Computed values

Q: What does r2SCAN meta-GGA give for Sr2Au5Ge in No. 107?
A: The absorptive part of the interband relative permittivity at 3 eV is 6.4 and the absorptive part of the interband relative permittivity at 5 eV is 4.3.

Q: What does r2SCAN meta-GGA give for Er4Os7Ge6 in No. 229?
A: The absorptive part of the interband relative permittivity at 0.5 eV is 33, the absorptive part of the interband relative permittivity at 0.75 eV is 31, the absorptive part of the interband relative permittivity at 1 eV is 23, the absorptive part of the interband relative permittivity at 1.25 eV is 19, the absorptive part of the interband relative permittivity at 1.5 eV is 24 and the absorptive part of the interband relative permittivity at 2 eV is 14.

Q: What does r2SCAN meta-GGA give for Co2NiCu in No. 99?
A: The absorptive part of the interband relative permittivity at 3 eV is 13 and the absorptive part of the interband relative permittivity at 5 eV is 4.6.

Task: estimate the r2SCAN meta-GGA result for Sc2Hf2Sn2N in No. 139.
Answer: absorptive part of the interband relative permittivity at 0.5 eV 38, absorptive part of the interband relative permittivity at 0.75 eV 23, absorptive part of the interband relative permittivity at 1 eV 31, absorptive part of the interband relative permittivity at 1.25 eV 23, absorptive part of the interband relative permittivity at 1.5 eV 17 and absorptive part of the interband relative permittivity at 2 eV 16

Task: estimate the r2SCAN meta-GGA result for Ti2Ni2SnSb in No. 122.
Answer: absorptive part of the interband relative permittivity at 0.5 eV 3.2, absorptive part of the interband relative permittivity at 0.75 eV 3.1, absorptive part of the interband relative permittivity at 1 eV 2.2, absorptive part of the interband relative permittivity at 1.25 eV 2.3, absorptive part of the interband relative permittivity at 1.5 eV 12 and absorptive part of the interband relative permittivity at 2 eV 21

Task: estimate the r2SCAN meta-GGA result for Ca5Ga4 in No. 12.
Answer: absorptive part of the interband relative permittivity at 3 eV 5.9 and absorptive part of the interband relative permittivity at 5 eV 5.6

Task: estimate the r2SCAN meta-GGA result for VCrMn in No. 99.
Answer: absorptive part of the interband relative permittivity at 0.5 eV 43, absorptive part of the interband relative permittivity at 0.75 eV 28, absorptive part of the interband relative permittivity at 1 eV 24, absorptive part of the interband relative permittivity at 1.25 eV 25, absorptive part of the interband relative permittivity at 1.5 eV 29 and absorptive part of the interband relative permittivity at 2 eV 21

Q: What does r2SCAN meta-GGA give for Y8GeAs4S3 in R-3m?
A: The absorptive part of the interband relative permittivity at 0.5 eV is 7.8, the absorptive part of the interband relative permittivity at 0.75 eV is 2.5, the absorptive part of the interband relative permittivity at 1 eV is 2.0, the absorptive part of the interband relative permittivity at 1.25 eV is 5.0, the absorptive part of the interband relative permittivity at 1.5 eV is 6.8 and the absorptive part of the interband relative permittivity at 2 eV is 6.0.

Q: What does r2SCAN meta-GGA give for Sc8RhPt2 in No. 12?
A: The absorptive part of the interband relative permittivity at 3 eV is 10 and the absorptive part of the interband relative permittivity at 5 eV is 9.7.

Task: estimate the r2SCAN meta-GGA result for ScPd2Si2 in No. 36.
Answer: absorptive part of the interband relative permittivity at 3 eV 12 and absorptive part of the interband relative permittivity at 5 eV 8.3

Q: What does r2SCAN meta-GGA give for La2AuIn2 in No. 12?
A: The absorptive part of the interband relative permittivity at 0.5 eV is 53, the absorptive part of the interband relative permittivity at 0.75 eV is 39, the absorptive part of the interband relative permittivity at 1 eV is 29, the absorptive part of the interband relative permittivity at 1.25 eV is 23, the absorptive part of the interband relative permittivity at 1.5 eV is 20 and the absorptive part of the interband relative permittivity at 2 eV is 19.

Task: estimate the r2SCAN meta-GGA result for Y2Pd3AgGa4 in No. 115.
Answer: absorptive part of the interband relative permittivity at 0.5 eV 113, absorptive part of the interband relative permittivity at 0.75 eV 51, absorptive part of the interband relative permittivity at 1 eV 37, absorptive part of the interband relative permittivity at 1.25 eV 23, absorptive part of the interband relative permittivity at 1.5 eV 15 and absorptive part of the interband relative permittivity at 2 eV 9.4